Simulation summary

Task: estimate the r2SCAN+U result for GaCrGeO6 (P42nm).
Answer: average Bader charge of Ga 2.05 e, average Bader charge of Cr 2.23 e, average Bader charge of Ge 2.57 e and average Bader charge of O -1.14 e

Task: estimate the r2SCAN+rVV10 result for Ba₂Ag₂Se₃ (C2/m).
Answer: average Bader charge of Ag 0.23 e, average Bader charge of Ba 1.41 e and average Bader charge of Se -1.10 e

Task: estimate the r2SCAN result for Na₃YIn₂O₆ (C2/m).
Answer: average Bader charge of Na 0.87 e, average Bader charge of Y 2.19 e, average Bader charge of In 1.86 e and average Bader charge of O -1.42 e

Q: What does r2SCAN give for Ba₄Ag₃Ga (Pmm2)?
A: The average Bader charge of Ba is 1.09 e, the average Bader charge of Ag is -1.09 e and the average Bader charge of Ga is -1.10 e.

Q: What does r2SCAN+rVV10 give for C₂₈H₁₈Br₄CuF₂N₂O₂ (C2)?
A: The average Bader charge of F is -0.70 e.

Q: What does r2SCAN give for Pr₅Ir₄Sn₁₀ (P4/mbm)?
A: The average Bader charge of Pr is 1.50 e, the average Bader charge of Ir is -1.48 e and the average Bader charge of Sn is -0.16 e.

Q: What does r2SCAN give for PdAg₆Zn₁₀ (P3̄1m)?
A: The average Bader charge of Pd is -0.55 e, the average Bader charge of Ag is -0.36 e and the average Bader charge of Zn is 0.27 e.

Q: What does r2SCAN+rVV10 give for ZnInF3 (Cmcm)?
A: The average Bader charge of Zn is 1.51 e, the average Bader charge of In is 0.89 e and the average Bader charge of F is -0.80 e.

Task: estimate the r2SCAN result for YFe4Al (F-43m).
Answer: average Bader charge of Y 1.48 e, average Bader charge of Fe -0.45 e and average Bader charge of Al 0.33 e

Task: estimate the r2SCAN+rVV10 result for C₆H₇K₂NO₉S (P1̄).
Answer: average Bader charge of K 0.90 e, average Bader charge of C 0.27 e, average Bader charge of O -1.16 e, average Bader charge of N 0.22 e, average Bader charge of H 0.40 e and average Bader charge of S 3.98 e

Q: What does r2SCAN+rVV10 give for RhVSe4 (Cm)?
A: The average Bader charge of Rh is 0.23 e, the average Bader charge of V is 1.42 e and the average Bader charge of Se is -0.41 e.

Q: What does r2SCAN give for LaY₃Pd₄ (Pm)?
A: The average Bader charge of La is 1.36 e, the average Bader charge of Y is 1.64 e and the average Bader charge of Pd is -1.57 e.

Q: What does r2SCAN+U give for Cs3CrF6 (C2/m)?
A: The average Bader charge of Cs is 0.92 e, the average Bader charge of Cr is 2.05 e and the average Bader charge of F is -0.80 e.

Q: What does r2SCAN+U give for Rb3U2NpO9 (P-3m1)?
A: The average Bader charge of Rb is 0.84 e, the average Bader charge of U is 2.83 e, the average Bader charge of Np is 2.72 e and the average Bader charge of O is -1.21 e.

Task: estimate the r2SCAN result for Fe6AlSn (P4/mmm).
Answer: average Bader charge of Fe -0.23 e, average Bader charge of Al 1.45 e and average Bader charge of Sn -0.08 e

Task: estimate the r2SCAN result for LaCu₂In (Fm3̄m).
Answer: average Bader charge of La 1.31 e, average Bader charge of Cu -0.55 e and average Bader charge of In -0.22 e

Task: estimate the r2SCAN result for Ca₃Au₂Si₄ (C2/m).
Answer: average Bader charge of Ca 1.44 e, average Bader charge of Au -1.53 e and average Bader charge of Si -0.31 e

Task: estimate the r2SCAN+U result for GaVO₃ (Pnma).
Answer: average Bader charge of Ga 1.94 e, average Bader charge of V 1.95 e and average Bader charge of O -1.30 e

Task: estimate the r2SCAN result for Sr2RhZn (Amm2).
Answer: average Bader charge of Sr 1.25 e, average Bader charge of Rh -1.71 e and average Bader charge of Zn -0.78 e

Task: estimate the r2SCAN result for Ta₂VRh₉ (P4/mmm).
Answer: average Bader charge of Ta 1.60 e, average Bader charge of V 1.29 e and average Bader charge of Rh -0.50 e

Q: What does r2SCAN give for Mn₂Sn (Pnma)?
A: The average Bader charge of Mn is 0.30 e and the average Bader charge of Sn is -0.61 e.

Task: estimate the r2SCAN+U result for Ag(VO)₂(PO₄)₂ (P2₁/c).
Answer: average Bader charge of Ag 0.83 e, average Bader charge of V 2.29 e, average Bader charge of P 3.89 e and average Bader charge of O -1.32 e

Task: estimate the r2SCAN+rVV10 result for C₅H₄ClN₃O₂ (Pnma).
Answer: average Bader charge of C 0.46 e, average Bader charge of H 0.31 e, average Bader charge of O -0.52 e, average Bader charge of N -0.76 e and average Bader charge of Cl -0.21 e

Task: estimate the r2SCAN result for chalcopyrite ZnGeAs₂.
Answer: average Bader charge of Zn 0.57 e, average Bader charge of Ge 0.53 e and average Bader charge of As -0.55 e

Q: What does r2SCAN give for Cr₂₁Fe₂C₆ (Fm3̄m)?
A: The average Bader charge of Cr is 0.48 e, the average Bader charge of Fe is 0.00 e and the average Bader charge of C is -1.69 e.

Task: estimate the r2SCAN result for Pd₃Au₂Al₂ (C2/m).
Answer: average Bader charge of Pd -0.63 e, average Bader charge of Au -1.01 e and average Bader charge of Al 1.96 e

Task: estimate the r2SCAN result for Y₄RuIn₂ (C2/m).
Answer: average Bader charge of Y 1.45 e, average Bader charge of Ru -2.36 e and average Bader charge of In -1.71 e

Task: estimate the r2SCAN result for TmMo₂SbO₉ (C2/c).
Answer: average Bader charge of Tm 2.34 e, average Bader charge of Mo 2.75 e, average Bader charge of Sb 2.02 e and average Bader charge of O -1.10 e

Q: What does r2SCAN+rVV10 give for BaCrTe3 (Pbcm)?
A: The average Bader charge of Ba is 1.36 e, the average Bader charge of Cr is 0.98 e and the average Bader charge of Te is -0.78 e.

Task: estimate the r2SCAN+rVV10 result for C15H13Cl3EuN3O (P-1).
Answer: average Bader charge of N -1.33 e, average Bader charge of H 0.18 e, average Bader charge of Eu 2.08 e, average Bader charge of C 0.20 e, average Bader charge of O -1.24 e and average Bader charge of Cl -0.73 e

Task: estimate the r2SCAN result for MgRh₂ZnGa₂ (P3̄m1).
Answer: average Bader charge of Mg 1.62 e, average Bader charge of Rh -1.06 e, average Bader charge of Zn 0.23 e and average Bader charge of Ga 0.14 e

Task: estimate the r2SCAN result for Sr₂Pt₃Sn (R3̄m).
Answer: average Bader charge of Sr 1.35 e, average Bader charge of Pt -1.00 e and average Bader charge of Sn 0.28 e